crystal & space group & system & method & remark & result \\
\hline
titanium tungsten carbide Ti$_{3}$WC$_{4}$ & Pm$\bar{3}$m, #221 & on the lattice of V3WC4 & rSCAN & - & N(E) within ~0.2 eV of E$_{F}$ 0.285 states/eV per atom \\
copper indium telluride CuIn$_{2}$Te$_{4}$ & I$\bar{4}$, #82 & - & PBE & doubtful: it includes the strain energy of another functional's geometry & heat of formation -0.21 eV atom⁻¹ \\
tin germanide Sn$_{5}$Ge$_{3}$ & P$\bar{4}$3m, #215 & - & MACE-MPA-0 (machine-learned potential) & - & cell volume per atom 30.4 Å^3/atom \\
Ge$_{2}$SbGaTe$_{5}$ & P3m1, #156 & -1% biaxial strain in the (0001) plane & LDA & - & calculated bandgap energy 0.00 eV \\
W$_{2}$SSe$_{3}$ & P3m1, #156 & - & vdW-DF-C09 & doubtful: it includes the strain energy of another functional's geometry & heat of formation -0.64 eV atom⁻¹ \\
intermetallic Mg$_{2}$Cu & P6$_{2}$22, #180 & -1% uniaxial strain along [1-100] & PBEsol & - & N(E) within ~0.4 eV of E$_{F}$ 0.331 states/eV per atom; total energy per atom referenced to zero strain 0.512 meV/atom; uniaxial stress (tension positive) -0.746 GPa \\
calcium indium tantalum oxide Ca$_{2}$InTaO$_{6}$ & I4/m, #87 & - & LAK & doubtful: it includes the strain energy of another functional's geometry & heat of formation -3.00 eV atom⁻¹ \\
indium silver oxide In$_{3}$Ag$_{5}$O$_{4}$ & C2/m, #12 & - & PBE+U & - & N(E) within ~0.4 eV of E$_{F}$ 0.225 states/eV per atom \\